At the PBEsol level, Ir8Ti (space group I4/mmm) shows a compression modulus of 359 GPa.

At the rev-vdW-DF2 level, a neutral vacancy on the rhodium sublattice (V_Rh) (site 2 of 2) in AlPtRh2 (space group I-4m2) (32-atom supercell, referenced to the pure elements) (remark: doubtful: it includes the strain energy of another functional's geometry) shows a formation energy E_f of 0.73 eV.

According to LDA, substitutional palladium on the rhodium site (Pd_Rh) (site 1 of 2) in Al2Rh (space group P-62m) (16.7% Pd doping) has a mean density of states in a window of roughly ±0.4 eV centred on EF of 0.281 states/eV per atom.

At the LDA level, a neutral vacancy on the indium sublattice (V_In) in In2PtY6 (space group P-62m) (27-atom supercell, referenced to the pure elements) (remark: doubtful: it includes the strain energy of another functional's geometry) shows a formation energy E_f of 2.84 eV.

At the r2SCAN level, a neutral Sc vacancy (site 3 of 3) in Sc5Se8 (space group C2/m) (26-atom cell) (remark: doubtful: the cell, or its vacuum, may be too small for this result) shows a mean density of states in a window of roughly ±0.4 eV centred on EF of 0.430 states/eV per atom.

At the r2SCAN level, the (11-20) surface of CsICl6 (space group R-3m) (5.0 Å film) shows a CBM depth below vacuum of 5.14 eV.

According to PBEsol, Li substituting for Ga in Au5AgGa (space group P4/mmm) (1 in 4) has a substitutional energy of -0.13 eV.

At the r2SCAN level, Sn substituting for Pb in PbS (space group P63/mmc) (1 in 18) shows a substitutional energy of 0.62 eV.

At the PBEsol level, Mn5Te6 (space group R-3) shows a V/N of 21.3 Å^3/atom.

At the BEEF-vdW level, ordered Si0.25Ge0.75C (space group Cm) shows a calculated energy gap of 2.19 eV.

At the PBEsol level, a neutral V vacancy (site 2 of 5) in V11Ir (space group C2/m) (24-atom cell) (remark: doubtful: it relaxed to a cell whose proportions differ from the given one's by over 8%) shows a mean density of states in a window of roughly ±0.4 eV centred on EF of 1.286 states/eV per atom.

At the PET-OMAD-S (machine-learned potential) level, GaGeNb4 (space group P4/mcc) shows a C44 of 104.8 GPa, a Voigt-Reuss-Hill Poisson ratio ν_VRH of 0.281, a polycrystalline longitudinal elastic wave velocity vl of 5.668 km s⁻¹, a polycrystalline shear wave velocity of 3.127 km s⁻¹ and a ΘD (elastic) of 405.8 K.